Calculated properties

Calculations on the reaction Mg-O + HF → Mg-F + H-O of one molecule with one Mg-O bond in amorphous MgAl$_{2}$O$_{4}$ network (arithmetic mean across 3 typical bonds) with r2SCAN+rVV10 (remark: this method missed its lab check on reaction energies; a learned potential made the glass; the search is unsure in glasses with a metal; many such bonds gave no path) yield an energy of the product minus that of the free molecule plus the empty glass of -0.87 eV.
Calculations on the reaction RhF6(g) + 3/2 Al(CH3)3(g) → Rh(s) + 3/4 Al(CH3)2F(g) + 3/4 AlF3(g) + 3 CH3F(g) with ωB97M(2) with measured sublimation enthalpies (remark: the same calculation in ωB97M-V missed its lab check) yield a heat of reaction at 298 K (ΔH) of -12.00 eV.
With PBEsol on r2SCAN+rVV10 geometries, we obtain for a freestanding HfO$_{2}$ membrane with (011) faces and 8 cation layers, derived from the polar oIII polymorph (Pca2_1) (polarization along c, 2 F⁻ adsorbed on the positive surface and 2 O replaced by F on the negative surface per 37 Å² cell) (remark: not checked against measurements; includes the effect of the field from its faces' net charge; the bare film is only metastable; it may have no barrier to the lower form; only metastable) an energy of reaction of HF with the clean slab to give surface charges and H$_{2}$O, per charge pair (negative if downhill) of -2.324 eV.
With HSE06 on r2SCAN geometries, we obtain for an O atom (bonded to 3 Ga; 3.72 Å from the defect) at interstitial H (charge -1; as H on metal; nearest metals Ga at 1.6 Å, Ga at 1.9 Å, Ga at 2.6 Å, Ga at 2.9 Å and Ga at 3.0 Å) in In-Ga-O in the amorphous phase (In:Ga at. ratio 1:5) (remark: such values missed their lab check; a learned potential made the glass; usually not the lowest form at this charge) a ¹⁷O quadrupolar coupling constant C_Q of 5.10 MHz.
With DFT-HSE06, we obtain for Ag on Al's site in alpha-Al2O3 [R-3c] (charge 0, spin 1, about C3 symmetry, nucleus: O with 4 Al at 1.84 to 2.00 Å, 4.2 Å from the atom with the most spin, mean of 3 alike) a Fermi contact hyperfine coupling a$_{iso}$ of ¹⁷O of -2.61 MHz, a ¹⁷O dipolar hyperfine coupling T (A∥ = a$_{iso}$ + 2T) of -1.11 MHz, a ¹⁷O quadrupole coupling constant of 2.20 MHz, an asymmetry parameter of the electric-field-gradient (EFG) tensor of 0.79, an atomic spin population (Voronoi partitioning) of 0.012 electrons and a local s-channel spin population (PAW-sphere projection) of 0.001 electrons.
With r2SCAN+rVV10, we obtain for the reaction Si-O + HCl → Si-Cl + H-O of one molecule with one Si-O bond in amorphous SiOₓ with x = 1.5 (modelled as Si44O66) (at one 1.63 Å bond picked as typical, with the attacked Si bonded to 3 O and 1 Si, and the leaving O to 2 Si at an angle of 146° to the bond) (remark: the glass is a bond-switching model) a zero-point vibrational energy correction for the pre-reactive complex with respect to the separated molecule and glass of 0.07 eV.
Calculations on gaseous As(OH)2 (name: dihydroxoarsenic) with binary-encounter-Bethe (BEB) theory on G0W0 levels//ωB97X-D3(BJ) (remark: not checked against measurements) yield an electron-impact total ionization cross section (TICS) at 8 eV of 0.0113 Å², an electron-impact total ionization cross section (TICS) at 10 eV of 0.261 Å², an electron-impact total ionization cross section (TICS) at 12 eV of 0.514 Å², an electron-impact total ionization cross section (TICS) at 15 eV of 1.31 Å², an electron-impact total ionization cross section (TICS) at 20 eV of 2.89 Å² and an electron-impact total ionization cross section (TICS) at 30 eV of 5.22 Å².
With r2SCAN+rVV10, we obtain for antipolar orthorhombic (Pbca) HfO$_{2}$ co-doped with 3.12 cat.% Mg and 3.12 cat.% Mo (stress-free, Hf$_{30}$MgMoO$_{64}$ SQS supercell, one configuration) a mean Bader charge on Mg atoms of 1.78 e, a mean Bader charge on Hf atoms of 2.73 e, a mean Bader charge on Mo atoms of 2.85 e and a mean Bader charge on O atoms of -1.35 e.
Calculations on decohesion at a (001) layer of fluorine atoms substituting for silicon in Mo1 Si2 [I4/mmm, No. 139] (C11b structure, 2.44 F per nm² or 1 per 4 primitive cells of the plane, neutral cell, cut between atomic planes 1.33 Å apart, with Si outermost on both sides, with F in the crystal before cleaving) with DFT-r2SCAN yield a Bader charge on F of -0.78 e, a minimum F-Mo distance of 2.168 Å and an out-of-plane expansion at the sheet of 0.06 Å.
With DFT-r2SCAN, we obtain for the arsenic–silicon complex ($\mathrm{As_{Ge}}$–$\mathrm{Si_{Ge}}$) in α-Ge (at the measured lattice, charge +1, C3v symmetry, local vibrational mode: the 2nd highest of 2, mainly a stretch of As-Si) a mode kinetic energy fraction on the defect Si of 0.78, a modal KE fraction (As neighbour, 2.44 Å from defect Si) of 0.12, a fraction of the mode's kinetic energy on a Ge atom 2.41 Å from the defect's Si atom (largest fraction among 3 such atoms) of 0.03, a mode KE fraction on one Ge at 2.41 Å from defect Si (2nd highest of 3 values) of 0.03, a kinetic energy fraction of the mode localised on the 3rd largest contributor of the 3 Ge neighbours at 2.41 Å from the defect Si of 0.03 and a displacement angle θ relative to ⟨111⟩ (defect Si) of 0 degrees.
Calculations on an O vacancy holding one H (charge 0; as H on metal; the missing O was bonded to 2 In, 1 Ga and 1 Zn; nearest metals Ga at 1.8 Å, In at 2.0 Å, In at 2.5 Å, Zn at 2.6 Å and In at 3.2 Å) in amorphous InGaZnO4 of low density (5.53 g/cm³) with DFT-r2SCAN (remark: not checked against measurements; a learned potential made the glass; this form is never the stable one in HSE06) yield a standard deviation of the full EPR spectrum due to In, Ga and H hyperfine splittings of 438.0 mT, an RMS field spread σ$_{B}$ of the whole In, Ga and H EPR hyperfine pattern about its center of gravity (largest single-nucleus contribution excluded) of 13.0 mT and a participation ratio (PR) of the spin density as a fraction of a roughly 170-atom cell of 0.041.
With PBE0-D3(BJ)/SMD//B3LYP-D4, we obtain for H$_{3}$PO$_{4}$-mediated Si–O bond scission in the SiO$_{2}$ model cluster SiF$_{3}$-OSi(OH)$_{3}$ in water (2 additional explicit water molecules, 1 M etchant, associative mechanism) (remark: this method missed its lab check; the vibrations don't confirm a saddle) a relative Gibbs energy of TS4 (Si-O bond breaking, 25 °C, separated reactants set to zero) of 45.9 kJ mol⁻¹.